First-principles data

Formula & System & Functional & Remark & Result \\
\hline
InGaZnO₄ in a low-density amorphous state at 4.75 g/cm³ & In atom (neighbours O at 2.04, 2.11, 2.13, 2.16 and 2.20 Å; nearest metal In at 3.18 Å), pristine, quenched model 6 & DFT (r2SCAN) & not checked against measurements; a learned potential made the glass & initial-state In 1s binding-energy shift (relative to its element's mean in the defect-free film) -0.06 eV \\
amorphous In-Ga-O with In:Ga = 3:1 & In atom (bonded to 5 O and 1 H; to 6 O without the defect; 2.20 Å from the defect) at an O vacancy holding two H (charge +2; as one H on metal and a hydroxyl; the missing O was bonded to 1 In and 2 Ga; nearest metals Ga at 1.7 Å, Ga at 2.2 Å, In at 2.4 Å, In at 3.2 Å and Ga at 3.4 Å) & DFT (r2SCAN) & not checked against measurements; a learned potential made the glass; includes a lasting rearrangement of the glass; without the cell's charged background, about 0.2 eV higher per unit of positive charge; with the core hole its sign may differ & initial-state In 1s binding-energy shift (relative to its element's mean in the defect-free film) -0.15 eV; initial-state In 1s binding-energy shift (relative to the same atom without the defect) 0.38 eV \\
amorphous In-Ga-Zn oxide (In:Ga:Zn = 4:2:3) & In atom (bonded to 6 O; 2.65 Å from the defect) at interstitial H (charge -1; as a hydroxyl; nearest metals In at 2.3 Å, In at 2.5 Å, Zn at 2.5 Å, In at 2.6 Å and In at 2.8 Å) & DFT (r2SCAN) & not checked against measurements; a learned potential made the glass; metals trap two of the electrons, and in HSE06 such forms are almost never as stable as charge +1; without the cell's charged background, about 0.2 eV higher per unit of positive charge; with the core hole its sign may differ & initial-state In 1s binding-energy shift (relative to its element's mean in the defect-free film) 0.32 eV; initial-state In 1s binding-energy shift (relative to the same atom without the defect) 0.26 eV \\
amorphous phase of In-Ga-Zn-O with 1:1:2 cation stoichiometry & In atom (bonded to 6 O; to 5 O without the defect; 2.76 Å from the defect) at an O vacancy holding two H (charge +2; as one H on metal and a hydroxyl; the missing O was bonded to 2 In and 2 Zn; nearest metals In at 2.0 Å, Zn at 2.5 Å, In at 2.8 Å, Zn at 3.1 Å and Zn at 3.5 Å) & DFT (r2SCAN) & not checked against measurements; a learned potential made the glass; without the cell's charged background, about 0.2 eV higher per unit of positive charge; with the core hole its sign may differ & initial-state In 1s binding-energy shift (relative to its element's mean in the defect-free film) 0.59 eV; initial-state In 1s binding-energy shift (relative to the same atom without the defect) 0.44 eV \\
amorphous phase of In-Ga-Zn-O with 4:1:1 cation stoichiometry & In atom (bonded to 5 O; 2.44 Å from the defect) at interstitial H (charge -1; as a hydroxyl; nearest metals In at 2.4 Å, In at 2.4 Å, In at 2.5 Å, In at 2.9 Å and Ga at 3.0 Å) & DFT (r2SCAN) & not checked against measurements; a learned potential made the glass; metals trap two of the electrons, and in HSE06 such forms are almost never as stable as charge +1; includes a lasting rearrangement of the glass; without the cell's charged background, about 0.2 eV higher per unit of positive charge; with the core hole its sign may differ & initial-state In 1s binding-energy shift (relative to its element's mean in the defect-free film) 0.46 eV; initial-state In 1s binding-energy shift (relative to the same atom without the defect) -0.07 eV \\
amorphous phase of In-Ga-Zn-O with 2:1:1 cation stoichiometry & In atom (bonded to 6 O; to 5 O without the defect; 3.94 Å from the defect) at an O vacancy (charge +2; the missing O was bonded to 1 In, 1 Ga and 2 Zn; nearest metals Zn at 1.9 Å, In at 2.4 Å, Zn at 2.8 Å, Ga at 2.8 Å and Ga at 3.6 Å) & DFT (r2SCAN) & not checked against measurements; a learned potential made the glass; includes a lasting rearrangement of the glass; without the cell's charged background, about 0.2 eV higher per unit of positive charge; with the core hole its sign may differ & initial-state In 1s binding-energy shift (relative to its element's mean in the defect-free film) -0.01 eV; initial-state In 1s binding-energy shift (relative to the same atom without the defect) -0.31 eV \\
amorphous phase of In-Ga-Zn-O with 3:1:2 cation stoichiometry & In atom (bonded to 5 O; to 6 O without the defect; 2.45 Å from the defect) at an O vacancy holding two H (charge +2; as one H on metal and a hydroxyl; the missing O was bonded to 2 In and 1 Ga; nearest metals Ga at 1.8 Å, In at 2.2 Å, In at 2.4 Å, Ga at 3.4 Å and Zn at 3.5 Å) & DFT (r2SCAN) & not checked against measurements; a learned potential made the glass; without the cell's charged background, about 0.2 eV higher per unit of positive charge; with the core hole its sign may differ & initial-state In 1s binding-energy shift (relative to its element's mean in the defect-free film) -0.03 eV; initial-state In 1s binding-energy shift (relative to the same atom without the defect) 0.40 eV \\
In₂O₃ in the amorphous phase & In atom (bonded to 5 O; 3.94 Å from the defect) at an O vacancy holding one H (charge +1; as H on metal; the missing O was bonded to 3 In; nearest metals In at 1.6 Å, In at 2.2 Å, In at 2.4 Å, In at 3.1 Å and In at 3.8 Å) & DFT (r2SCAN) & not checked against measurements; a learned potential made the glass; includes a lasting rearrangement of the glass; without the cell's charged background, about 0.2 eV higher per unit of positive charge; with the core hole its sign may differ & initial-state In 1s binding-energy shift (relative to its element's mean in the defect-free film) -0.25 eV; initial-state In 1s binding-energy shift (relative to the same atom without the defect) -0.35 eV \\
amorphous In-Ga-Zn oxide (In:Ga:Zn = 10:1:1) & In atom (with a share of the trapped electrons; neighbours O at 2.16, 2.17, 2.18, 2.23 and 2.33 Å; nearest metal In at 3.15 Å; 2.03 Å from the defect) at an O vacancy (charge 0; the missing O was bonded to 3 In; nearest metals In at 1.9 Å, In at 2.0 Å, In at 2.3 Å, In at 3.5 Å and In at 3.8 Å) & DFT (r2SCAN) & not checked against measurements; a learned potential made the glass; it may ionize in a larger cell; with the core hole its sign may differ & initial-state In 1s binding-energy shift (relative to its element's mean in the defect-free film) 0.17 eV; initial-state In 1s binding-energy shift (relative to the same atom without the defect) 0.60 eV \\
amorphous In-Ga-O with In:Ga = 1:5 & In atom (bonded to 6 O; 3.99 Å from the defect) at interstitial H (charge -1; as a hydroxyl; nearest metals Ga at 2.5 Å, In at 2.5 Å, Ga at 2.5 Å, Ga at 2.8 Å and In at 2.9 Å) & DFT (r2SCAN) & not checked against measurements; a learned potential made the glass; metals trap two of the electrons, and in HSE06 such forms are almost never as stable as charge +1; without the cell's charged background, about 0.2 eV higher per unit of positive charge; with the core hole its sign may differ & initial-state In 1s binding-energy shift (relative to its element's mean in the defect-free film) -0.30 eV; initial-state In 1s binding-energy shift (relative to the same atom without the defect) 0.02 eV \\
amorphous In-Ga oxide (In:Ga = 1:1) & In atom (neighbours O at 2.08, 2.18, 2.20, 2.31 and 2.34 Å; H at 1.81 Å; nearest metal Ga at 3.10 Å; 1.81 Å from the defect) at an O vacancy holding one H (charge +1; as H on metal; the missing O was bonded to 3 In; nearest metals In at 2.0 Å, In at 2.2 Å, In at 2.5 Å, Ga at 3.4 Å and In at 3.4 Å) & DFT (r2SCAN) & not checked against measurements; a learned potential made the glass; without the cell's charged background, about 0.2 eV higher per unit of positive charge; with the core hole its sign may differ & initial-state In 1s binding-energy shift (relative to its element's mean in the defect-free film) 0.50 eV; initial-state In 1s binding-energy shift (relative to the same atom without the defect) 0.39 eV \\